DFT results

1. Ca2Al3O6F [P-1], (10-1) slab: r²SCAN+rVV10 surface energy σ 1.01 J m-2
2. Ti2Si [I4/mcm], (111) surface: DFT (PBEsol) surface energy σ 2.53 J m-2
3. SnO [Cmcm], (061) slab: r²SCAN+rVV10 (remark: perhaps lowered by a distortion) surface energy σ 0.25 J m-2
4. Ir2Ge3 [R-3c], (10-14) slab: r2SCAN meta-GGA surface energy σ 1.14 J m-2
5. Nb2C [Pnma], (201) slab: r2SCAN meta-GGA surface energy σ 2.88 J m-2
6. TmCo2Ga3 [Cmcm], (100) slab: r2SCAN meta-GGA surface energy σ 1.42 J m-2
7. Sc5SnTe5 [C2/m], (001) slab: r²SCAN+rVV10 surface energy σ 0.70 J m-2
8. Fe2Ni5Ga [Fmmm], (012) slab: r2SCAN meta-GGA surface energy σ 2.01 J m-2
9. SbAs3Te6 [Cm], (40-1) slab: r²SCAN+D4 surface energy σ 0.24 J m-2
10. Cr3AlB4 [Pmmm], (110) slab: r2SCAN meta-GGA surface energy σ 2.50 J m-2
11. NaCl-type SnAs, (110) slab: r2SCAN meta-GGA surface energy σ 0.51 J m-2
12. NdFe2Al [Pmma], (001) slab: r²SCAN+rVV10 surface energy σ 1.09 J m-2